Computed values

formula, case, method, remark, result
gas-phase ligand exchange Ru(Me-amd)2(CO)2 + Al(CH3)3 → Ru(Me-amd)(CH3)(CO)2 + Al(Me-amd)(CH3)2, "Me-amd: N,N'-dimethylacetamidinate", PBE0-D3(BJ)//ωB97X-D3(BJ), not checked against measurements, "TS enthalpy at 298 K relative to separated reactants (singlet pathway, step 2 of 2) -76.5 kJ mol⁻¹"
gas-phase ligand exchange Pt(MeCp)(CH3)3 + AlH(CH3)2 → PtH(MeCp)(CH3)2 + Al(CH3)3, -, ωB97M-V//ωB97X-D3(BJ), not checked against measurements, "TS enthalpy at 298 K relative to separated reactants (singlet pathway, step 1 of 2) 32.2 kJ mol⁻¹"
the gas-phase oxidative addition MoCp2 + SiH4 → MoH(SiH3)Cp2, -, PBE0-D3(BJ)//ωB97X-D3(BJ), "the same calculation in ωB97M-V missed its lab check on activation energies; part of the path wasn't followed, so the barrier may be higher", "transition-state enthalpy at 298 K (relative to the separated reactants, triplet path) 29.5 kJ/mol"
gas-phase oxidative addition Ru(chd)(CO)2 + HCl → RuH(chd)Cl(CO)2, "chd: 1,3-cyclohexadiene", PW6B95-D3(BJ)//ωB97X-D3(BJ), "the same calculation in ωB97M-V missed its lab check on activation energies; part of the path wasn't followed, so the barrier may be higher; a lower saddle may exist", "TS enthalpy at 298 K relative to separated reactants (singlet pathway, step 2 of 2) -16.6 kJ mol⁻¹"
vapor-phase conversion of MoOF₄ and AlH(CH₃)₂ into MoH(O)F₃ and Al(CH₃)₂F by exchange of ligands, -, r2SCAN-D4//ωB97X-D3(BJ) (ωB97X-V for some structures), not checked against measurements, "TS enthalpy at 298 K relative to separated reactants (singlet pathway, step 2 of 2) -90.3 kJ mol⁻¹"
the gas-phase protolysis Ru(EtCp)(dmpd) + HI → Ru(EtCp)I + Hdmpd, "Hdmpd: 2,4-dimethyl-1,3-pentadiene, dmpd: 2,4-dimethylpentadienyl", ωB97M-V//ωB97X-D3(BJ), this method missed its lab check on activation energies; a far lower saddle may exist, "TS enthalpy at 298 K relative to separated reactants (singlet pathway, step 2 of 2) 12.9 kJ mol⁻¹"
gas-phase oxidative addition MoCp(CO)(NO) + H2 → MoH2Cp(CO)(NO), -, ωB97M-V//ωB97X-D3(BJ) (ωB97X-V for some structures), this method missed its lab check on activation energies, "transition-state enthalpy at 298 K (relative to the separated reactants, quintet path, step 1 of 2) 158.2 kJ/mol"
the gas-phase ligand exchange SiBr4 + AlH(CH3)2 → SiHBr3 + Al(CH3)2Br, -, r2SCAN-D4//ωB97X-D3(BJ), not checked against measurements, "TS enthalpy at 298 K relative to separated reactants (singlet pathway, step 1 of 2) -5.3 kJ mol⁻¹"
gas-phase silylation Rh(C2H4)2(acac) + SiH4 → Rh(C2H4)2(SiH3) + Hacac, "Hacac: acetylacetone (enol), acac: acetylacetonate", ωB97M-V//ωB97X-D3(BJ), not checked against measurements, "TS enthalpy at 298 K relative to separated reactants (singlet pathway, step 2 of 2) 106.8 kJ mol⁻¹"
gas-phase silylation reaction RhCl(CO)₂ + Si₂Cl₆ → Rh(SiCl₃)(CO)₂ + SiCl₄, -, ωB97M-V//ωB97X-D3(BJ), not checked against measurements, "TS enthalpy at 298 K relative to separated reactants (singlet pathway, step 1 of 2) -16.0 kJ mol⁻¹"
vapor-phase conversion of NbBr₅ and AlH₃ into NbHBr₄ and AlH₂Br by exchange of ligands, -, CCSD(T)//ωB97X-D3(BJ), "not checked against measurements; its basis overbinds saddles with such heavy atoms, so the barrier is probably too low", "TS enthalpy at 298 K relative to separated reactants (singlet pathway, step 2 of 2) -110.5 kJ mol⁻¹"
oxidative addition RhCl(CO)(g) + HI(g) → RhHClI(CO)(g), -, CCSD(T)//ωB97X-D3(BJ), "the same calculation in ωB97M-V missed its lab check on activation energies; part of the path wasn't followed, so the barrier may be higher; its basis overbinds saddles with such heavy atoms, so the barrier is probably too low", "transition-state enthalpy at 298 K (relative to the separated reactants, triplet path) -22.6 kJ/mol"